bulk GaAs (F-43m) in which 3.12% of the gallium sites are occupied by zinc (impurity density 6.9×10²⁰ cm⁻³), periodic dopants in the neutral charge state, lattice vectors of the r2SCAN-relaxed undoped host, spin-orbit effects omitted / TASK on r²SCAN geometries (remark: not checked against measurements) / no. of itinerant holes per dopant atom 1
bulk GaAs (F-43m) in which 3.7% of the arsenic sites are occupied by carbon (impurity density 8.1×10²⁰ cm⁻³), periodic dopants in the neutral charge state, lattice vectors of the r2SCAN-relaxed undoped host, spin-orbit effects omitted / HSE06 on r²SCAN geometries (remark: not checked against measurements) / no. of itinerant holes per dopant atom 1 / computed undoped host band gap 1.318 eV
bulk SiGe (F-43m) in which 3.7% of the silicon sites are occupied by boron (impurity density 8.7×10²⁰ cm⁻³), ordered alloy supercell, periodic charge-neutral doping, pristine r2SCAN lattice constants, SOC not included / DFT-r2SCAN (remark: not checked against measurements) / no. of itinerant holes per dopant atom 1
bulk InP (F-43m) in which 3.12% of the phosphorus sites are occupied by carbon (impurity density 6.1×10²⁰ cm⁻³), periodically repeated neutral impurity, at the pure host's r2SCAN+rVV10 lattice constants, SOC not included / DFT-r2SCAN (remark: not checked against measurements) / no. of itinerant holes per dopant atom 1
Ge (Fd-3m) with In on 0.463% of the Ge sites (2.0×10²⁰ cm⁻³), periodic array of neutral dopants, at the undoped r2SCAN lattice, no spin-orbit coupling, conduction band edge taken at L / DFT-r2SCAN (remark: not checked against measurements) / no. of itinerant holes per dopant atom 1
heavily boron-doped silicon (Fd-3m, 3.12% of sites substituted, 1.5×10²¹ cm⁻³), periodic dopants in the neutral charge state, lattice vectors of the r2SCAN-relaxed undoped host, spin-orbit effects omitted / HSE06 on r²SCAN geometries (remark: not checked against measurements) / no. of itinerant holes per dopant atom 1 / computed undoped host band gap 1.142 eV
P-4m2 phase of Si3Ge with gallium substituted for 2.08% of its silicon atoms (7.5×10²⁰ dopants per cm³), ordered alloy, periodic array of neutral dopants, site beside 2 Si and 2 Ge, at the undoped r2SCAN lattice, site symmetry mm2, no spin-orbit coupling / LAK on r²SCAN geometries (remark: not checked against measurements; another form is close in energy, and other methods may prefer it) / no. of itinerant holes per dopant atom 1
2H-WSe2 (P63/mmc) with P on 6.25% of the Se sites (2.0×10²¹ cm⁻³), bulk layered crystal, periodic array of neutral dopants, at the undoped r2SCAN+rVV10 lattice, no spin-orbit coupling / r²SCAN on r²SCAN+rVV10 geometries (remark: not checked against measurements) / no. of itinerant holes per dopant atom 1
2H-MoS2:V (P63/mmc, 12.5% Mo-site substitution, [V] = 2.3×10²¹ cm⁻³), bulk layered host at its undoped r2SCAN+rVV10 lattice constants, regularly spaced neutral dopants, without spin-orbit effects / r²SCAN on r²SCAN+rVV10 geometries (remark: not checked against measurements) / no. of itinerant holes per dopant atom 1
InAs (F-43m) with Ge on 3.7% of the As sites (6.6×10²⁰ cm⁻³), periodic array of neutral dopants, at the undoped r2SCAN+rVV10 lattice, no spin-orbit coupling / HSE06 on r²SCAN geometries (remark: not checked against measurements) / no. of itinerant holes per dopant atom 1 / computed undoped host band gap 0.399 eV
bulk SiGe (F-43m) in which 1.56% of the germanium sites are occupied by aluminum (impurity density 3.7×10²⁰ cm⁻³), ordered alloy supercell, periodic charge-neutral doping, pristine r2SCAN lattice constants, SOC not included / TASK on r²SCAN geometries (remark: not checked against measurements) / no. of itinerant holes per dopant atom 1
3C-SiC:B (F-43m, [B] = 3.0×10²¹ cm⁻³, 6.25% of C sites), periodic dopants in the neutral charge state, lattice vectors of the r2SCAN-relaxed undoped host, spin-orbit effects omitted / TASK on r²SCAN geometries (remark: not checked against measurements) / no. of itinerant holes per dopant atom 1
InP:Ge (F-43m, [Ge] = 1.2×10²¹ cm⁻³, 6.25% of the P sublattice), periodically repeated neutral impurity, at the pure host's r2SCAN+rVV10 lattice constants, SOC not included / TASK on r²SCAN geometries (remark: not checked against measurements) / no. of itinerant holes per dopant atom 1
Si3Ge (P-4m2) with In on 6.25% of the Ge sites (7.5×10²⁰ cm⁻³), ordered alloy, periodic array of neutral dopants, at the undoped r2SCAN lattice, no spin-orbit coupling / HSE06 on r²SCAN geometries (remark: not checked against measurements) / no. of itinerant holes per dopant atom 1 / computed undoped host band gap 0.908 eV
3C-SiC:Ga (F-43m, [Ga] = 1.5×10²¹ cm⁻³, 3.12% of Si sites), periodic dopants in the neutral charge state, lattice vectors of the r2SCAN-relaxed undoped host, spin-orbit effects omitted / TASK on r²SCAN geometries (remark: not checked against measurements) / no. of itinerant holes per dopant atom 1
bulk SiGe (F-43m) in which 3.7% of the silicon sites are occupied by aluminum (impurity density 8.7×10²⁰ cm⁻³), ordered alloy supercell, periodic charge-neutral doping, pristine r2SCAN lattice constants, SOC not included / LAK on r²SCAN geometries (remark: not checked against measurements) / no. of itinerant holes per dopant atom 1
Nb-doped 2H-MoSe2 (P63/mmc) with 3.12% of Mo sites substituted (5.0×10²⁰ cm⁻³), bulk layered host at its undoped r2SCAN+rVV10 lattice constants, regularly spaced neutral dopants, without spin-orbit effects / LAK on r²SCAN+rVV10 geometries (remark: not checked against measurements) / no. of itinerant holes per dopant atom 1
Si (Fd-3m) with Al on 1.56% of the Si sites (7.7×10²⁰ cm⁻³), periodic array of neutral dopants, at the undoped r2SCAN lattice, no spin-orbit coupling / HSE06 on r²SCAN geometries (remark: not checked against measurements) / no. of itinerant holes per dopant atom 1 / computed undoped host band gap 1.142 eV
P-doped 2H-MoS2 (P63/mmc) with 1% of S sites substituted (3.7×10²⁰ cm⁻³), bulk layered host at its undoped r2SCAN+rVV10 lattice constants, regularly spaced neutral dopants, without spin-orbit effects / TASK on r²SCAN+rVV10 geometries (remark: not checked against measurements) / no. of itinerant holes per dopant atom 1
2H-WS2 (space group P63/mmc) doped with 2.3×10²¹ cm⁻³ arsenic occupying 6.25% of the sulfur sites, bulk layered host at its undoped r2SCAN+rVV10 lattice constants, regularly spaced neutral dopants, without spin-orbit effects / HSE06 on r²SCAN+rVV10 geometries (remark: not checked against measurements) / no. of itinerant holes per dopant atom 1 / computed undoped host band gap 1.576 eV
As-doped 2H-MoSe2 (P63/mmc) with 1% of Se sites substituted (3.2×10²⁰ cm⁻³), bulk layered host at its undoped r2SCAN+rVV10 lattice constants, regularly spaced neutral dopants, without spin-orbit effects / LAK on r²SCAN+rVV10 geometries (remark: not checked against measurements) / no. of itinerant holes per dopant atom 1
Al-doped 4H-SiC (P6₃mc, 1.0×10²¹ cm⁻³, 2.08% of Si sites substituted), neutral impurity under periodic boundary conditions, hexagonal-layer site surrounded by 4 C, site-symmetry group 3m, cell held at the undoped r2SCAN lattice, without spin-orbit coupling / DFT-r2SCAN (remark: not checked against measurements; another form is close in energy, and other methods may prefer it) / no. of itinerant holes per dopant atom 1
bulk SiGe (F-43m) in which 1.56% of the silicon sites are occupied by boron (impurity density 3.7×10²⁰ cm⁻³), ordered alloy supercell, periodic charge-neutral doping, pristine r2SCAN lattice constants, SOC not included / TASK on r²SCAN geometries (remark: not checked against measurements) / no. of itinerant holes per dopant atom 1
4H-SiC (P63mc) with In on 2.08% of the Si sites (1.0×10²¹ cm⁻³), periodic array of neutral dopants, site beside 4 C (hexagonal), at the undoped r2SCAN lattice, site symmetry 3m, no spin-orbit coupling / LAK on r²SCAN geometries (remark: not checked against measurements; another form is close in energy, and other methods may prefer it; one dopant per cell can't show mixed charge states) / no. of itinerant holes per dopant atom 1